With DD-RSH-CAM, we obtain for Sr<sub>2</sub>OPo (P4/nmm) a computed largest energy gap near the Fermi level of 3.137 eV and a computed energy gap between occupied and unoccupied states of 3.137 eV.

With r2SCAN meta-GGA, we obtain for Nb<sub>5</sub>WMn<sub>4</sub>(110) surface (P4/mmm) (8.7 Å slab) an electronic density of states near the Fermi level (within about 0.2 eV) of 0.756 states/eV per atom, a spin polarization around the Fermi energy of -9.51 % and a largest single-site spin moment (m<sub>max</sub>) of 3.253 Bohr magnetons.

With HSE06 hybrid DFT, we obtain for YAgAl<sub>4</sub>Ge<sub>2</sub>(11-20) surface (R-3m) (4.2 Å slab) a vacuum work function of 4.21 eV.

With HSE06 hybrid DFT, we obtain for the point defect Mo<sub>Ta</sub> in ZrTaIr<sub>2</sub>Si<sub>2</sub> (P2<sub>1</sub>/m) (1/4 substitution) an electronic density of states near the Fermi level (within about 0.4 eV) of 0.344 states/eV per atom.

Calculations on WFe<sub>4</sub>Zn (F-43m) with MVS yield an electronic density of states near the Fermi level (within about 0.4 eV) of 0.580 states/eV per atom, a spin polarization around the Fermi energy of 8.90 % and a largest single-site spin moment (m<sub>max</sub>) of 2.423 Bohr magnetons.

Calculations on the point defect As<sub>Sn</sub> (6-fold site) in tritin octafluoride (P2<sub>1</sub>/c) (1/12 substitution) with N12-SX yield a computed largest energy gap near the Fermi level of 1.656 eV, a computed energy gap between occupied and unoccupied states of 1.385 eV and a total spin magnetic moment of the cell of 1 Bohr magnetons.

With r2SCAN meta-GGA, we obtain for the point defect W<sub>Cu</sub> in α-copper indium diselenide (W doping level: 25%) a unit-cell parameter a of 5.963 Å, a lattice parameter c of 11.69 Å, a ⟨d<sub>NN</sub>⟩ (dopant site, 4-fold coordination) of 2.395 Å and a relative change in volume per atom of 5.697 %.

With SevenNet-0 (machine-learned potential), we obtain for Ba<sub>7</sub>YAu<sub>2</sub>Ga<sub>2</sub> (I4/mmm) (closely spaced impurity pair) a pair binding energy (negative = bound) of -0.090 eV.